First-principles data

Formula & Space group & Case & Functional & Remark & Result \\
\hline
K$_2$ZnCr$_4$O$_{14}$·2H$_2$O & P$\bar{1}$ & p-type transport & HSE06 + SOC & The holes are so heavy that they may hop rather than move in bands, which the calculation assumes & Seebeck coefficient at 900 K (doping 1e+18 per cm³) 832 μV/K; Seebeck coefficient at 900 K (doping 1e+19 per cm³) 634 μV/K; Seebeck coefficient at 900 K (doping 1e+20 per cm³) 436 μV/K; Seebeck coefficient at 900 K (doping 1e+21 per cm³) 238 μV/K \\
In$_2$AuCa$_6$ & P4$_2$/mnm & 197Au Mössbauer effect & r2SCAN meta-GGA & - & quadrupole splitting (Au) -0.85 mm/s; field gradient Vzz (Au) -7.92 ×10²¹ V/m²; field gradient's asymmetry (Au) 0.26 \\
C$_{10}$H$_{12}$O$_{14}$Y$_2$ & P$\bar{1}$ & electron transport & HSE06 + SOC & The electrons are so heavy that they may hop rather than move in bands, which the calculation assumes & Seebeck coefficient at 900 K (doping 1e+21 per cm³) -134 μV/K \\
SnZnSbAs & Cc & Nb$_{\mathrm{Sn}}$ & DD-RSH-CAM & - & transition level above valence band (0/-1) 0.34 eV; transition level below conduction band (0/-1) 0.24 eV \\
RhIr(BO3)2 & R-3 & - & r2SCAN meta-GGA & - & field gradient Vzz (Rh) -0.75 ×10²¹ V/m²; field gradient Vzz (Ir) -2.53 ×10²¹ V/m²; field gradient's asymmetry (Ir) 0.00; quadrupole coupling size (Ir) 49.9 MHz; highest NQR line (Ir) 25.0 MHz \\
Cu$_2$Mg$_3$Sc$_2$ & Cmmm & neutral V$_{\mathrm{Sc}}$, Sc-rich & r2SCAN meta-GGA & ends as Mg on Sc's site beside a vacancy of Mg & change of net moment 0.0 μB \\
Mn$_4$Sr$_3$Ge$_4$ & I$\bar{4}$3m & - & r²SCAN + SOC & - & magnetic anisotropy constant -0.60 MJ/m³; magnetic anisotropy energy -0.23 meV per magnetic atom \\
TiHfBa$_2$O$_6$ & P4mm & Al$_{\mathrm{Hf}}$, in the growth that favours it most & r²SCAN with HSE06 band edges & - & formation energy with Fermi level at valence band top (charge 0) 1.75 eV; formation energy with Fermi level at valence band top (charge -1) 2.49 eV \\
Pt$_2$CoSc$_8$ & C2/m & - & r²SCAN + SOC & - & orbital moments (spins along [0.06 0 1], Co) 0.046 μB \\
HgAgSe & C2/m & - & r²SCAN+rVV10 & - & field gradient Vzz (Hg) -61.5 ×10²¹ V/m²; field gradient's asymmetry (Hg) 0.04; quadrupole coupling size (Hg) 576 MHz; highest NQR line (Hg) 288 MHz \\
Rb2Ag2HgCl6 & R-3m & - & r²SCAN+rVV10 & - & field gradient Vzz (Rb) -0.046 ×10²¹ V/m²; quadrupole coupling size (Rb) 0.150 MHz; highest NQR line (Rb) 0.075 MHz \\
ZnAuMg$_6$ & I4/mmm & - & r2SCAN meta-GGA & - & field gradient Vzz (Au) 2.31 ×10²¹ V/m²; field gradient's asymmetry (Au) 0.00; quadrupole coupling size (Au) 30.6 MHz; highest NQR line (Au) 15.3 MHz \\
YNiAu & C2/m & - & r2SCAN meta-GGA & - & field gradient Vzz (Au) -9.60 ×10²¹ V/m²; field gradient's asymmetry (Au) 0.42; quadrupole coupling size (Au) 127 MHz; highest NQR line (Au) 65.3 MHz \\
Ga$_2$BaSiSe$_6$ & P1 & - & r²SCAN+rVV10 & - & rms displacement at 298 K (Si, a) 0.097 Å; rms displacement at 298 K (Si, b) 0.099 Å; rms displacement at 298 K (Si, c) 0.105 Å; rms displacement at 298 K (Se, a) 0.114 Å; rms displacement at 298 K (Se, b) 0.110 Å; rms displacement at 298 K (Se, c) 0.111 Å \\
Y$_2$Ba$_3$O$_6$ & I4/mmm & V$_{\mathrm{Ba}}$, site 4e at 0 0 0.18, in the growth that favours it most & r²SCAN with HSE06 band edges & further charges may be stable & formation energy with Fermi level at valence band top (charge +2) 3.61 eV \\
InNaCs$_2$F$_6$ & Fm$\bar{3}$m & p-type transport & HSE06 + SOC & The holes are so heavy that they may hop rather than move in bands, which the calculation assumes & Seebeck coefficient at 600 K (doping 1e+18 per cm³) 914 μV/K; Seebeck coefficient at 600 K (doping 1e+19 per cm³) 715 μV/K; Seebeck coefficient at 600 K (doping 1e+20 per cm³) 517 μV/K; Seebeck coefficient at 600 K (doping 1e+21 per cm³) 320 μV/K \\